a-SnO$_2$, reaction Sn-O + CH3OH → Sn-OCH3 + H-O of one molecule with one Sn-O bond, local geometry of one site selected for a low transition state: Sn–O 1.92 Å, Sn–O–Sn 140°, 6 O nearest neighbours at the attacked Sn, 2 Sn at the leaving O
functional: rev-vdW-DF2 on r²SCAN+rVV10 geometries
remark: not checked against measurements; a learned potential made the glass; other bonds change too; the search is unsure in glasses with a metal
ΔE(free molecule + empty glass → pre-reaction complex): 0.88 eV

amorphous Ga$_2$O$_3$, Ga atom (neighbours O at 1.82, 1.85, 1.85 and 1.91 Å; nearest metal Ga at 2.87 Å; 2.93 Å from the defect) at an O vacancy (charge +2; the missing O was bonded to 2 Ga; nearest metals Ga at 2.5 Å, Ga at 2.9 Å, Ga at 3.2 Å, Ga at 3.4 Å and Ga at 3.6 Å)
functional: HSE06 on r²SCAN geometries
remark: such values missed their lab check; a learned potential made the glass; includes a lasting rearrangement of the glass
⁷¹Ga quadrupole coupling C_Q (eQV_zz/h): 27.3 MHz
quadrupolar asymmetry: 0.77

hydroxylated α-cristobalite SiO$_2$(101) (single silanols, 4.9 OH/nm²), N atom (in a molecule with no bond to the surface; bonded to 2 H and C; accepting an H bond from O) of intact adsorbed ethylenediamine, adsorbate coverage of 0.61 per nm²
functional: r²SCAN ΔSCF on r²SCAN+rVV10 geometries
remark: its lab check passed, but had no case like this
N 1s binding energy (referenced to the vacuum level of the adsorbate-free surface, calibrated to one measured line): 405.85 eV

an O vacancy near the interface of amorphous Al2O3 on β-Ga2O3(-201), 1.4 Å into the amorphous Al2O3 from interface 1, at a site bonded to 3 Al
functional: HSE06 hybrid DFT
remark: one site in one model; shallow levels aren't counted; a lower structure may be missing
stable defect charge with Fermi energy at the valence band top of β-Ga$_2$O$_3$: 2 e
stable defect charge with Fermi energy at the conduction band bottom of β-Ga$_2$O$_3$: 0.00 e

melt-quenched amorphous InGaZnO$_4$ (quench rate 3 K/ps), O atom (neighbours Ga at 1.81 Å (which has 4 O), In at 2.05 Å (5 O), In at 2.13 Å (6 O)), quenched structure 7, no defects, broadening of 1 eV, energy axis shifted so the ZnO peak matches experiment
functional: r²SCAN with a full core hole
remark: not checked against measurements; a learned potential made the glass
height of the only peak in the O K-edge absorption cross-section: 1.25 Mb

zircon-type ZrSiO$_4$, P atom occupying a Si lattice site ($\mathrm{P_{Si}}$), charge 0, spin 1/2, about Cs symmetry, nucleus: Si with 4 O at 1.61 to 1.63 Å, 3.67 Å from the atom with the most spin, mean of 2 alike
functional: HSE06 hybrid DFT
remark: this charge is never the stable one; the isotropic part lacks core polarization
²⁹Si HFC A$_{xx}$ (principal value of smallest magnitude): 0.14 MHz
intermediate-magnitude principal value of the ²⁹Si hyperfine tensor: 0.90 MHz
²⁹Si HF tensor principal value A$_{ii}$ (largest in magnitude): -1.23 MHz

beta-Si$_3$N$_4$, complex of a Hf atom occupying a Si lattice site and a Ge atom occupying a Si lattice site ($\mathrm{Hf_{Si}}$–$\mathrm{Ge_{Si}}$), spin magnetic moments of 1 and 0 μB in charge states -1 and -2, respectively, metastable in charge state -1
functional: HISS
remark: it has rearranged away from the named sites; one charge is never the lowest (negative U); one vibration describes it poorly; such values missed their lab check
Huang–Rhys factor in charge state -1, starting from the geometry of charge state -2: 66
accepting-mode phonon energy ħΩ for charge state -1, along the -1/-2 configuration coordinate: 23 meV
Huang–Rhys factor in charge state -2, starting from the geometry of charge state -1: 71
accepting-mode phonon energy ħΩ for charge state -2, along the -1/-2 configuration coordinate: 18 meV
photoluminescence linewidth at 0 K for recombination of a conduction-band electron with the defect in charge state -1: 0.41 eV
emission FWHM at 0 K for hole capture in charge state -2: 0.40 eV

Al$_{0.25}$Ga$_{0.75}$N/GaN(0001) with the Al$_{0.25}$Ga$_{0.75}$N coherently strained to the substrate, N vacancy with added F (charge +2; 1.6 Å into the GaN from the interface at the Ga face (0001) of GaN; nearest its centre are F at 0.0 Å, Ga at 2.2 Å and Ga at 2.2 Å) in a stack
functional: PBEsol on HSE06 geometries
remark: atoms' shifts narrowly missed their lab check; one small model of the interface; the alloy is an ordered stand-in
defect-induced initial-state Ga 2p binding-energy shift averaged over 3 atoms 2.2 Å from the defect center: 1.39 eV
initial-state Ga 2p BE with the defect minus that without it, for one atom 2.4 Å from the defect center: 1.39 eV
initial-state N 1s BE with the defect minus that without it, for one atom 3.1 Å from the defect center: 0.86 eV
defect-induced ΔE$_B$(N 1s) (initial state, averaged over 9 atoms 3.2 Å from the defect center, lower of 2 distinct values there): 0.85 eV
defect-induced N 1s BE shift without final-state effects (one atom 3.2 Å from the defect center, higher signed value of the 2 site types there): 0.90 eV
initial-state Ga 2p BE with the defect minus that without it, for one atom 3.2 Å from the defect center: 0.77 eV

wurtzite BeO, interstitial H atom ($\mathrm{H_{i}}$), spin magnetic moments of 0 and 1 μB in charge states +1 and 0, respectively, metastable in charge state 0
functional: HSE06 + one-dimensional multiphonon theory
remark: one charge is never the lowest (negative U); from an extrapolated curve; near or past the s-wave limit, so it only shows fast capture; such values missed their lab check badly, and real capture can be far faster
electron capture cross section by direct multiphonon emission at 300 K for the defect in charge state +1: 6.7e-13 cm²
electron capture cross section by direct multiphonon emission at 150 K for the defect in charge state +1: 1.4e-12 cm²
electron capture cross section by direct multiphonon emission at 450 K for the defect in charge state +1: 4.4e-13 cm²
direct multiphonon electron capture coefficient at 300 K for the defect in charge state +1: 1e-05 cm³/s
thermal activation energy of σ$_n$ near 300 K, electron capture at q = +1: -0.03 eV

RhCl(CO)$_2$ on Rh(111) with 5.0 preadsorbed C$_2$H$_5$ per nm², supercell area of 1.01 nm²
functional: rev-vdW-DF2
remark: the layer rearranges into a higher form than its reference, and a lower one may exist
Bader net charge Q$_{ads}$: -0.55 e
ΔΦ$_{ads}$: 0.45 eV
highest-frequency harmonic mode of the adsorbate: 1968 cm⁻¹

monoclinic HfO$_2$, complex of an interstitial H atom and a vacant O site ($\mathrm{H_{i}}$–$\mathrm{Va_{O}}$), on O bonded to 4 Hf at 2.20 Å on average, magnetization 1 μB per cell at charge 0 and 0 μB per cell at charge -1, not the lowest-energy form at charge 0
functional: HISS + one-dimensional multiphonon theory with HSE06 coupling
remark: one charge is never the lowest (negative U); one vibration describes it poorly; other routes probably dominate; such values missed their lab check badly, and real capture can be far faster
electron capture cross section by direct multiphonon emission at 300 K for the defect in charge state 0: 2.2e-17 cm²

hydroxylated anatase TiO$_2$ (001) facet with 4.7 singly coordinated OH groups per nm², O atom (bonded to C, and to Ti of the surface) of intact adsorbed butanal, adsorbate coverage of 0.78 per nm²
functional: HSE06 ΔSCF on r²SCAN+rVV10 geometries
remark: the real surface's full reconstruction is left out; at best metastable, as a reacted form is lower; a bond of the surface opens
O 1s binding energy (referenced to the vacuum level of the adsorbate-free surface, calibrated to one measured line): 537.03 eV
oxygen 1s core-electron binding energy shift (ΔCEBE) from the same level in the substrate: 1.27 eV

the reaction CCHCHCHC* → CHCHC* + CHC* on Al/Cu-terminated θ-CuAl2(101)
functional: rev-vdW-DF2
remark: not checked against measurements
reaction energy for separately adsorbed reactants and products: 0.50 eV

the intermediate in the aqueous cleavage of the Si-O bond of Si(CH3)2(OH)-OH (a cluster model of a low-k organosilicate) by OH⁻, 3 further explicit waters, etchant at 1 mol/L, associative path; at this point: adduct
functional: ωB97M-V/SMD//B3LYP-D4
Wiberg bond index (WBI) for the Si-O bond to the departing group: 0.48
IAO atomic charge at the Si centre: 1.66 e
intrinsic atomic orbital (IAO) charge of the departing oxygen: -0.94 e

H$_3$O⁺-assisted cleavage of the Si–O bond by H$_3$PO$_4$ in water for the Si(OSiH$_3$)$_2$(OH)-OH cluster model of SiO$_2$, 3 additional explicit water molecules, 1 M preassociated etchant, alternative associative pathway, not the lowest path found
functional: LC-ωPBE-D3(BJ)/SMD//B3LYP-D4
remark: this method missed its lab check
ΔG‡(25 °C, largest rise from reactants or any earlier minimum): 66.6 kJ mol⁻¹

α-Al$_2$O$_3$(1$\bar{1}$02) (hydroxylated, terminal OH: 4.1 nm⁻², bridging OH: 4.1 nm⁻²), band of the bend of OH bonded to three Al (the lower in wavenumber of 2 such; 4 modes per cell) at the reacting site before the step O-H* + HfCl4 → O-HfCl3* + HCl, 1.2 nm² surface cell
functional: r²SCAN+rVV10
remark: such values missed their lab check in r2SCAN+rVV10
harmonic frequency ω of the band's lowest-frequency mode: 1106 cm⁻¹
highest harmonic frequency in the band: 1111 cm⁻¹

SiO$_2$/Si$_3$N$_4$ stack, N atom (bonded to 1 B at 1.50 Å and 2 Si at 1.75 to 1.78 Å; bonded to the added B; 5.2 Å into the amorphous Si3N4 from the interface) at a Si dangling bond (backed by three N) with B in place of the Si (charge 0; 6.6 Å into the amorphous Si3N4 from the interface) in a stack
functional: HSE06 hybrid DFT
remark: one small model of the interface
q_N (IAO, ground state): -0.93 e

a parallel bilayer of H-WTe2 on SnS2 in AbC BcB stacking, sites lettered from the bottom, anions in capitals, strained to a common lattice
functional: rev-vdW-DF2
remark: not checked against measurements; rough, as the gap is nearly or fully closed
ΔV (top vacuum − bottom vacuum): 378.6 mV
wavenumber of the rigid-layer shear mode: 18.7 cm⁻¹
interlayer breathing mode of rigid layers: 29.8 cm⁻¹

In-Ga-Zn oxide (amorphous, 1:2:1 metal atomic ratio), Zn atom (bonded to 4 O; 3.16 Å from the defect) at interstitial H (charge -1; as H on metal; nearest metals Ga at 1.6 Å, Zn at 2.1 Å, In at 2.8 Å, Zn at 3.0 Å and Zn at 3.2 Å)
functional: LAK on r²SCAN geometries
remark: such values missed their lab check; a learned potential made the glass; usually not the lowest form at this charge
⁶⁷Zn quadrupolar coupling constant C_Q: 30.7 MHz

PtAl$_2$ intermetallic [Fm$\bar{3}$m, cubic], Mn impurity, rich limits from the elemental reference phases or the onset of spontaneous vacancy formation, neglecting secondary compound phases
functional: optB86b-vdW on r²SCAN geometries
remark: the same calculation in r2SCAN missed its lab check
Q (V_Al mechanism, equilibrium, Pt-rich, from the most stable site): 1.91 eV
equilibrium activation energy Q for diffusion via Al vacancies in the Al-rich limit, measured from its lowest-energy site: 4.12 eV

TiN(100) (clean surface), surface Ti atom (bonded to 5 N, and to Cl of the adsorbate; level with the adsorbate-free surface's top heavy atom; one of 3 alike) beside intact adsorbed WOCl4, adsorbate coverage of 0.86 per nm²
functional: r²SCAN ΔSCF on r²SCAN+rVV10 geometries
remark: its lab check passed, but had no case like this; its calibration, in a metal, may not carry over
Ti 2p3/2 BE (vs. E$_F$, one-point calibration to experiment): 455.04 eV

RuOF$_4$ on Ru(0001) with 5.9 preadsorbed CH$_3$ per nm², supercell area of 1.02 nm²
functional: r²SCAN+rVV10//rev-vdW-DF2
remark: the same calculation in rev-vdW-DF2 missed its lab check on clean surfaces
adsorption energy ΔE$_{ads}$ (exothermic negative): -5.01 eV
ΔΔE_ads vs. clean surface (positive = weaker binding): 0.39 eV

In-Ga-Zn oxide (amorphous, 3:1:1 metal atomic ratio), O atom (bonded to 2 In and 1 Zn; 2.91 Å from the defect) at an O vacancy (charge 0; the missing O was bonded to 3 In; nearest metals In at 1.7 Å, In at 1.9 Å, In at 2.0 Å, In at 3.6 Å and Zn at 3.7 Å)
functional: r2SCAN meta-GGA
remark: not checked against measurements; a learned potential made the glass; with the core hole its sign may differ
initial-state oxygen 1s core-electron binding energy minus its mean value in the film without defects: -0.64 eV
initial-state contribution to the O 1s binding energy shift, referenced to the same atom with no defect present: 0.06 eV

wurtzite ZnO, complex of a N atom occupying an O lattice site and an Ag atom occupying a Zn lattice site ($\mathrm{N_{O}}$–$\mathrm{Ag_{Zn}}$), charge 0, spin 1, about C1 symmetry, nucleus: Zn with 3 O at 1.95 to 1.98 Å and 1 N at 1.98 Å, 1.98 Å from the atom with the most spin
functional: DD-PBE0 on HSE06 geometries
remark: the ground state is unsure; the isotropic part lacks core polarization
isotropic hyperfine coupling constant of ⁶⁷Zn: -10.6 MHz
⁶⁷Zn anisotropic hyperfine constant b (A∥ = a + 2b): 2.13 MHz

titanium silicide (TiSi$_2$) [Fddd, orthorhombic], randomly distributed Ar_Si substitutional defects, c = 6.2/100 per lattice site, or 9% relative to Si sites only
functional: DFT (PBEsol)
remark: many defects may have changed form on relaxing
typical spacing from one argon atom to the closest other argon atom: 2.81 Å
typical distance d(Ar–Ti) to the closest Ti atom: 2.53 Å
typical distance d(Ar–Si) to the closest Si atom: 2.82 Å
typical spacing from one titanium atom to the closest other titanium atom: 3.14 Å
typical distance d(Ti–Si) to the closest Si atom: 2.53 Å
typical spacing from one silicon atom to the closest other silicon atom: 2.49 Å

monoclinic ZrO$_2$, complex of a vacant O site and a Sc atom occupying a Zr lattice site ($\mathrm{Va_{O}}$–$\mathrm{Sc_{Zr}}$), charge +2, spin 1/2, on the O site with 3 Zr at a mean 2.09 Å, about C1 symmetry, nucleus: Zr with 6 O at 2.03 to 2.26 Å, 3.61 Å from the atom with the most spin
functional: PBEsol on HSE06 geometries
Voronoi spin population of the atom: -0.001 electrons

Cl interstitial in amorphous In-Ga-Zn-O (In:Ga:Zn = 4:1:1), Fermi energy at E$_C$, chemical potential set by ½Cl$_2$
functional: HSE06 hybrid DFT
remark: a learned potential made the glass; not checked against measurements
SD of E$_{form}$ over sites (charge state -1): 0.31 eV

reaction MoCp(CO)2(NO)* → MoCp(CO)(NO)* + CO* on Mo(321) precovered with 6.6 CO per nm², supercell area of 1.67 nm²
functional: rev-vdW-DF2
remark: this method missed its lab check on clean surfaces' barriers; the saddle has no imaginary mode on a rigid slab
activation energy from the adsorbed reactant: 0.42 eV
apparent activation barrier, referenced to the gas-phase reactant: -4.57 eV
ΔE$_{TS}$ relative to the clean surface (gas-phase reference for both): 1.25 eV

reaction Al(C2H5)3* → Al(C2H5)2* + C2H5* on Al-terminated RuAl(100) precovered with 2.5 Me-amd per nm², 1.61 nm² cell, Me-amd: N,N'-dimethylacetamidinate
functional: optB88-vdW//rev-vdW-DF2
remark: the same calculation in rev-vdW-DF2 missed its lab check on clean surfaces' barriers; the layer rearranges into a higher form than its reference, and a lower one may exist
activation energy from the adsorbed reactant: 0.84 eV
apparent activation barrier, referenced to the gas-phase reactant: -0.27 eV

single tungsten atom on the (110) face of niobium
functional: DFT (PBEsol)
remark: the same calculation in r2SCAN+rVV10 missed its lab check on barriers
adatom migration barrier for hopping in the most favourable direction: 0.565 eV

zinc-blende GaAs [F$\bar{4}$3m, cubic], complex of a vacant Ga site and a Te atom occupying an As lattice site ($\mathrm{Va_{Ga}}$–$\mathrm{Te_{As}}$), lowest-energy structure taken separately for each charge
functional: HSE06 hybrid DFT
ΔE$_{form}$ at ε$_{vol}$ = -1.5% (hydrostatic), q = -1, E$_F$ at VBM: -34 meV
ΔE$_{form}$ at ε$_{vol}$ = +1.5% (hydrostatic), q = -1, E$_F$ at VBM: 17 meV
formation energy shift for q = -1 at E$_F$ = E$_V$ under +2% in-plane biaxial strain on (001), energetically preferred orientation: -158 meV
ΔE$_{form}$ (-1% strain, uniaxial stress ∥ [110], q = -1, E$_F$ at VBM, most stable orientation): -98 meV
ΔE$_{form}$ (+1% strain, uniaxial stress ∥ [110], q = -1, E$_F$ at VBM, most stable orientation): -52 meV

In-Ga-Zn oxide (amorphous, 1:3:6 metal atomic ratio), O atom (bonded to 1 In, 1 Ga and 2 Zn; 2.68 Å from the defect) at an O vacancy with one H 2.3 Å away (charge -1; as H on metal; the missing O was bonded to 1 Ga and 3 Zn; the metals nearest to the vacant site are Ga at 1.5 Å, Zn at 1.7 Å, Zn at 1.7 Å, Zn at 2.6 Å and In at 3.4 Å)
functional: HSE06 on r²SCAN geometries
remark: such values missed their lab check; a learned potential made the glass; metals trap two of the electrons, and in HSE06 such forms are almost never as stable as charge +1; the sign means little, as η is near 1
nuclear quadrupole coupling constant C_Q of ¹⁷O: -3.03 MHz